| formula | case | theory | remark | result |
|---|---|---|---|---|
| gaseous 1-methylcyclopentadiene (MeCpH) | C atom (bonded to H and 2 C; C-C 1.35 to 1.46 Å; the higher in binding energy of 2 such), molecule in isolation | RPBE ΔSCF on r2SCAN+rVV10 geometries | - | core-level C 1s binding energy (from the vacuum level, calibrated to one measured line) 290.06 eV; core-level C 1s binding-energy shift (relative to C bonded to 4 H in gaseous CH4) -0.78 eV |
| uncovered (110) face of tungsten | C atom (bonded to 2 H, O and C) of intact adsorbed EtOH, θ = 0.88 nm⁻² | r2SCAN ΔSCF on r2SCAN+rVV10 geometries | its lab check passed, but had no case like this | core-level C 1s binding energy (from the Fermi level, calibrated to one measured line) 286.79 eV |
| amorphous InGaZnO4 with 6.9 OH groups/nm² | C atom (bonded to 3 H and C) of intact adsorbed EtSH, θ = 0.86 nm⁻² | PBEsol ΔSCF on r2SCAN+rVV10 geometries | its lab check passed, but had no case like this; one small patch, and a learned potential made the glass; the surface is metastable, as it has a lower form | core-level C 1s binding energy (from the vacuum level of the adsorbate-free surface, calibrated to one measured line) 290.34 eV |
| (2×1)-reconstructed Si(100) surface with each dimer atom capped by one Cl | C atom (in C2H6In; bonded to 3 H and In; one of 2 alike) of reacted InMe3 (split into C2H6ClIn (with Cl from the slab, with no bond to the surface) and CH3 (on Si)), θ = 0.85 nm⁻² | HSE06 ΔSCF on r2SCAN+rVV10 geometries | its lab check passed, but had no case like this; other products may be lower | core-level C 1s binding energy (from the vacuum level of the adsorbate-free surface, calibrated to one measured line) 289.18 eV |